DFT results

* non-crystalline InGaZnO4 formed by cooling at 270 kelvin per picosecond, O atom (bonded to 1 In, 1 Ga and 1 Zn at 1.80 to 2.07 Å), pristine, quenched model 7: LAK on r2SCAN geometries (remark: such values missed their lab check; a learned potential made the glass) nuclear quadrupole coupling constant C_Q of ¹⁷O 4.56 MHz
* amorphous In-Ga-Zn-O (In:Ga:Zn = 1:2:1), O atom (bonded to 1 In and 2 Ga; 2.70 Å from the defect) at an O vacancy holding two H (charge +2; as one H on metal and a hydroxyl; the missing O was bonded to 1 In, 2 Ga and 1 Zn; nearest metals Zn at 1.8 Å, In at 2.0 Å, Ga at 2.4 Å, Ga at 2.8 Å and Ga at 3.2 Å): LAK on r2SCAN geometries (remark: such values missed their lab check; a learned potential made the glass; includes a lasting rearrangement of the glass) nuclear quadrupole coupling constant C_Q of ¹⁷O 4.98 MHz
* amorphous In-Ga-Zn-O (In:Ga:Zn = 3:1:1), O atom (bonded to 2 In and 1 Ga; 3.95 Å from the defect) at an O vacancy holding two H (charge +2; as one H on metal and a hydroxyl; the missing O was bonded to 3 In and 1 Ga; nearest metals Ga at 1.7 Å, In at 2.3 Å, In at 2.6 Å, In at 2.9 Å and In at 3.3 Å): HSE06 on r2SCAN geometries (remark: such values missed their lab check; a learned potential made the glass) nuclear quadrupole coupling constant C_Q of ¹⁷O 5.43 MHz
* amorphous In-Ga-Zn-O (In:Ga:Zn = 5:1:6), O atom (bonded to 1 Ga and 3 Zn at 1.88 to 2.18 Å), pristine, quenched model 1: r2SCAN with semicore states (remark: such values missed their lab check; a learned potential made the glass) nuclear quadrupole coupling constant C_Q of ¹⁷O -3.25 MHz
* amorphous In-Zn oxide (In:Zn = 1:3), O atom (bonded to 1 In and 3 Zn; 3.04 Å from the defect) at interstitial H (charge +1; as a hydroxyl; nearest metals Zn at 2.1 Å, Zn at 2.4 Å, In at 2.6 Å, In at 2.7 Å and Zn at 2.7 Å): LAK on r2SCAN geometries (remark: such values missed their lab check; a learned potential made the glass; includes a lasting rearrangement of the glass; the sign means little, as η is near 1) nuclear quadrupole coupling constant C_Q of ¹⁷O -1.23 MHz
* amorphous In-Ga-Zn-O (In:Ga:Zn = 1:1:4), O atom (bonded to 1 In, 1 Ga and 1 Zn; 2.96 Å from the defect) at an O vacancy holding one H (charge -1; as H on metal; the missing O was bonded to 1 Ga and 3 Zn; nearest metals Ga at 1.7 Å, Zn at 2.0 Å, Zn at 2.5 Å, Zn at 2.6 Å and Zn at 3.3 Å): LAK on r2SCAN geometries (remark: such values missed their lab check; a learned potential made the glass; it may ionize in a larger cell; metals trap two of the electrons, and in HSE06 such forms are almost never as stable as charge +1; includes a lasting rearrangement of the glass) nuclear quadrupole coupling constant C_Q of ¹⁷O 4.65 MHz
* amorphous In-Zn oxide (In:Zn = 1:1), O atom (bonded to 3 In and 1 Zn; 3.16 Å from the defect) at interstitial H (charge -1; as H on metal; nearest metals In at 2.0 Å, In at 2.0 Å, Zn at 2.8 Å, In at 2.9 Å and In at 3.8 Å): r2SCAN (remark: such values missed their lab check; a learned potential made the glass; usually not the lowest form at this charge; the sign means little, as η is near 1) nuclear quadrupole coupling constant C_Q of ¹⁷O -2.31 MHz, asymmetry parameter of the nuclear quadrupole interaction 0.96
* amorphous In-Ga-Zn-O (In:Ga:Zn = 10:1:1), O atom (neighbours In at 2.04 Å (which has 5 O), In at 2.08 Å (5 O), In at 2.22 Å (5 O); 2.71 Å from the defect) at interstitial H (charge -1; as H on metal; nearest metals In at 1.8 Å, In at 1.8 Å, In at 3.2 Å, In at 3.3 Å and In at 3.5 Å): HSE06 on r2SCAN geometries (remark: such values missed their lab check; a learned potential made the glass; usually not the lowest form at this charge; includes a lasting rearrangement of the glass; the sign means little, as η is near 1) nuclear quadrupole coupling constant C_Q of ¹⁷O 4.93 MHz, asymmetry parameter of the nuclear quadrupole interaction 0.93
* amorphous In-Ga-Zn-O (In:Ga:Zn = 2:1:1), O atom (bonded to 1 In and 4 Zn; 3.73 Å from the defect) at an O vacancy (charge 0; the missing O was bonded to 2 In and 1 Ga; nearest metals Ga at 1.6 Å, In at 1.9 Å, In at 2.6 Å, Zn at 2.7 Å and Zn at 2.9 Å): HSE06 on r2SCAN geometries (remark: such values missed their lab check; a learned potential made the glass) nuclear quadrupole coupling constant C_Q of ¹⁷O 1.48 MHz
* amorphous In-Ga-Zn-O (In:Ga:Zn = 1:3:2), O atom (bonded to 1 Ga and 2 Zn at 1.80 to 1.97 Å), pristine, quenched model 2: r2SCAN (remark: such values missed their lab check; a learned potential made the glass; the sign means little, as η is near 1) nuclear quadrupole coupling constant C_Q of ¹⁷O -4.23 MHz, asymmetry parameter of the nuclear quadrupole interaction 0.91
* amorphous In-Ga-Zn-O (In:Ga:Zn = 5:1:3), O atom (bonded to 1 In, 1 Ga and 1 Zn; 3.21 Å from the defect) at an O vacancy (charge 0; the missing O was bonded to 2 In, 1 Ga and 1 Zn; nearest metals Ga at 1.8 Å, In at 2.1 Å, In at 2.1 Å, Zn at 2.5 Å and Ga at 3.5 Å): LAK on r2SCAN geometries (remark: such values missed their lab check; a learned potential made the glass) nuclear quadrupole coupling constant C_Q of ¹⁷O 4.84 MHz
* non-crystalline In-Ga oxide of metal composition In:Ga = 1:1, O atom (bonded to 2 In and 1 Ga; 3.12 Å from the defect) at interstitial H (charge -1; as H on metal; nearest metals Ga at 1.6 Å, Ga at 2.5 Å, Ga at 2.5 Å, In at 2.9 Å and Ga at 3.2 Å): LAK on r2SCAN geometries (remark: such values missed their lab check; a learned potential made the glass; usually not the lowest form at this charge) nuclear quadrupole coupling constant C_Q of ¹⁷O 5.22 MHz
* non-crystalline In-Ga oxide of metal composition In:Ga = 2:1, O atom (bonded to 2 In and 1 Ga; 2.67 Å from the defect) at interstitial H (charge -1; as H on metal; nearest metals In at 1.9 Å, In at 1.9 Å, Ga at 2.5 Å, Ga at 2.6 Å and In at 3.2 Å): r2SCAN (remark: such values missed their lab check; a learned potential made the glass; usually not the lowest form at this charge; includes a lasting rearrangement of the glass) nuclear quadrupole coupling constant C_Q of ¹⁷O 4.48 MHz, asymmetry parameter of the nuclear quadrupole interaction 0.32
* Ga2O3 with an amorphous structure, O atom (bonded to 4 Ga; 2.20 Å from the defect) at an O vacancy holding one H (charge -1; as H on metal; the missing O was bonded to 3 Ga; nearest metals Ga at 1.8 Å, Ga at 1.9 Å, Ga at 2.4 Å, Ga at 3.3 Å and Ga at 3.6 Å): HSE06 on r2SCAN geometries (remark: such values missed their lab check; a learned potential made the glass; metals trap two of the electrons, and in HSE06 such forms are almost never as stable as charge +1) nuclear quadrupole coupling constant C_Q of ¹⁷O 2.98 MHz
* amorphous In-Ga-Zn-O (In:Ga:Zn = 3:1:2), O atom (bonded to 3 In; 3.54 Å from the defect) at an O vacancy (charge +2; the missing O was bonded to 1 In, 1 Ga and 2 Zn; nearest metals Zn at 2.0 Å, Zn at 2.3 Å, In at 2.6 Å, Ga at 2.6 Å and In at 3.3 Å): HSE06 on r2SCAN geometries (remark: such values missed their lab check; a learned potential made the glass) nuclear quadrupole coupling constant C_Q of ¹⁷O 4.91 MHz
* amorphous In-Ga-Zn-O (In:Ga:Zn = 1:3:6), O atom (bonded to 1 In, 2 Ga and 1 Zn at 1.81 to 2.32 Å), pristine, quenched model 2: r2SCAN with semicore states (remark: such values missed their lab check; a learned potential made the glass) nuclear quadrupole coupling constant C_Q of ¹⁷O -4.25 MHz
* non-crystalline In-Ga oxide of metal composition In:Ga = 3:1, O atom (bonded to 3 In and 1 Ga; 3.57 Å from the defect) at interstitial H (charge +1; as a hydroxyl; nearest metals In at 2.6 Å, In at 2.7 Å, In at 2.8 Å, Ga at 2.9 Å and In at 3.5 Å): r2SCAN (remark: such values missed their lab check; a learned potential made the glass; the sign means little, as η is near 1) nuclear quadrupole coupling constant C_Q of ¹⁷O -2.32 MHz, asymmetry parameter of the nuclear quadrupole interaction 0.94
* amorphous In-Ga-Zn-O (In:Ga:Zn = 4:1:1), O atom (bonded to 4 In at 2.11 to 2.31 Å), pristine, quenched model 2: r2SCAN with semicore states (remark: such values missed their lab check; a learned potential made the glass) nuclear quadrupole coupling constant C_Q of ¹⁷O -2.28 MHz
* non-crystalline In-Ga oxide of metal composition In:Ga = 1:2, O atom (bonded to 3 Ga; to 1 In and 2 Ga without the defect; 2.37 Å from the defect) at an O vacancy holding two H (charge 0; as two H on metals; the missing O was bonded to 4 Ga; nearest metals Ga at 1.6 Å, Ga at 2.1 Å, Ga at 2.3 Å, Ga at 2.3 Å and Ga at 3.2 Å): r2SCAN (remark: such values missed their lab check; a learned potential made the glass) nuclear quadrupole coupling constant C_Q of ¹⁷O -3.50 MHz, asymmetry parameter of the nuclear quadrupole interaction 0.64
* amorphous In-Ga-Zn-O (In:Ga:Zn = 4:2:3), O atom (bonded to 1 In and 2 Zn; 3.00 Å from the defect) at interstitial H (charge -1; as a hydroxyl; nearest metals In at 2.6 Å, In at 2.7 Å, In at 3.0 Å, Zn at 3.0 Å and In at 3.2 Å): LAK on r2SCAN geometries (remark: such values missed their lab check; a learned potential made the glass; metals trap two of the electrons, and in HSE06 such forms are almost never as stable as charge +1) nuclear quadrupole coupling constant C_Q of ¹⁷O 3.88 MHz
* In2O3 with an amorphous structure, O atom (bonded to 4 In; 2.81 Å from the defect) at an O vacancy holding two H (charge +2; as one H on metal and a hydroxyl; the missing O was bonded to 4 In; nearest metals In at 1.9 Å, In at 2.2 Å, In at 2.3 Å, In at 2.5 Å and In at 3.7 Å): LAK on r2SCAN geometries (remark: such values missed their lab check; a learned potential made the glass) nuclear quadrupole coupling constant C_Q of ¹⁷O 2.02 MHz